Simulation summary

[HSE] CuZn2AlSe4 (space group I-42m): lattice thermal conductivity (LTC) along the highest-LTC direction, HSE06-BTE, 300 K = 8.14 W/m·K
[HSE] ZnIn2SnO6 (space group Ibca), temperature: 300: lattice thermal conductivity (LTC) along the highest-LTC direction, HSE06-BTE, 300 K = 5.26 W/m·K, mean phonon thermal conductivity κph at room temperature for isotopically pure material (Boltzmann transport, HSE06) = 5.15 W/m·K, τ_4ph⁻¹/τ_tot⁻¹ for heat-carrying phonons at room temperature (HSE06, Boltzmann equation) = 8.6 %, thermal-conductivity-weighted median phonon mean free path at room temperature from HSE06 BTE calculations = 58.9 nm, lattice contribution to the a-axis thermal conductivity at room temperature (HSE06 + BTE) = 5.06 W/m·K, κph,b (300 K, HSE06 BTE) = 5.10 W/m·K
[HSE] Cu2ZnSiTe2S2 (space group C2), temperature: 300: lattice thermal conductivity (LTC) along the highest-LTC direction, HSE06-BTE, 300 K = 5.04 W/m·K, mean phonon thermal conductivity κph at room temperature for isotopically pure material (Boltzmann transport, HSE06) = 4.89 W/m·K, τ_4ph⁻¹/τ_tot⁻¹ for heat-carrying phonons at room temperature (HSE06, Boltzmann equation) = 11.4 %, thermal-conductivity-weighted median phonon mean free path at room temperature from HSE06 BTE calculations = 101.9 nm, lattice contribution to the a-axis thermal conductivity at room temperature (HSE06 + BTE) = 4.95 W/m·K, κph,b (300 K, HSE06 BTE) = 4.79 W/m·K
[HSE] Cu2InGaSe4 (space group I-42m), temperature: 300: lattice thermal conductivity (LTC) along the highest-LTC direction, HSE06-BTE, 300 K = 6.77 W/m·K, mean phonon thermal conductivity κph at room temperature for isotopically pure material (Boltzmann transport, HSE06) = 6.38 W/m·K, τ_4ph⁻¹/τ_tot⁻¹ for heat-carrying phonons at room temperature (HSE06, Boltzmann equation) = 15.1 %, thermal-conductivity-weighted median phonon mean free path at room temperature from HSE06 BTE calculations = 216.3 nm, lattice contribution to the a-axis thermal conductivity at room temperature (HSE06 + BTE) = 6.77 W/m·K, κph,b (300 K, HSE06 BTE) = 6.77 W/m·K
[HSE] cadmium stannate (Cd2SnO4) (space group Pbam): lattice thermal conductivity (LTC) along the highest-LTC direction, HSE06-BTE, 300 K = 8.07 W/m·K
[HSE] nickel sulfate (NiSO4) (space group Cmcm), temperature: 300 (remark: without scattering by spins): lattice thermal conductivity (LTC) along the highest-LTC direction, HSE06-BTE, 300 K = 9.36 W/m·K, mean phonon thermal conductivity κph at room temperature for isotopically pure material (Boltzmann transport, HSE06) = 7.99 W/m·K, lattice contribution to the a-axis thermal conductivity at room temperature (HSE06 + BTE) = 9.36 W/m·K, κph,b (300 K, HSE06 BTE) = 7.62 W/m·K, κL,c (300 K, BTE, HSE06) = 6.56 W/m·K
[HSE] CeVO4Cl (space group C2/m): lattice thermal conductivity (LTC) along the highest-LTC direction, HSE06-BTE, 300 K = 3.12 W/m·K, HSE06 lattice thermal conductivity for 50 nm grains normalized to the bulk value at room temperature = 76.3 %
[HSE] BaGeTeO6 (space group P312), temperature: 300: lattice thermal conductivity (LTC) along the highest-LTC direction, HSE06-BTE, 300 K = 9.91 W/m·K, mean phonon thermal conductivity κph at room temperature for isotopically pure material (Boltzmann transport, HSE06) = 8.17 W/m·K, τ_4ph⁻¹/τ_tot⁻¹ for heat-carrying phonons at room temperature (HSE06, Boltzmann equation) = 6.3 %, thermal-conductivity-weighted median phonon mean free path at room temperature from HSE06 BTE calculations = 24.5 nm, lattice contribution to the a-axis thermal conductivity at room temperature (HSE06 + BTE) = 9.91 W/m·K, κph,b (300 K, HSE06 BTE) = 9.91 W/m·K
[HSE] Ga2Al2Sb2O9 (space group Pbam), temperature: 300: lattice thermal conductivity (LTC) along the highest-LTC direction, HSE06-BTE, 300 K = 6.37 W/m·K, mean phonon thermal conductivity κph at room temperature for isotopically pure material (Boltzmann transport, HSE06) = 4.93 W/m·K, τ_4ph⁻¹/τ_tot⁻¹ for heat-carrying phonons at room temperature (HSE06, Boltzmann equation) = 19.5 %, thermal-conductivity-weighted median phonon mean free path at room temperature from HSE06 BTE calculations = 46.2 nm, lattice contribution to the a-axis thermal conductivity at room temperature (HSE06 + BTE) = 3.80 W/m·K, κph,b (300 K, HSE06 BTE) = 4.44 W/m·K
[HSE] magnesium oxide (MgO): lattice thermal conductivity (LTC) along the highest-LTC direction, HSE06-BTE, 300 K = 54.28 W/m·K
[HSE] AgGa5S8 (space group P-42m): lattice thermal conductivity (LTC) along the highest-LTC direction, HSE06-BTE, 300 K = 5.38 W/m·K
[HSE] CuHg2AlS4 (space group I-4): lattice thermal conductivity (LTC) along the highest-LTC direction, HSE06-BTE, 300 K = 1.36 W/m·K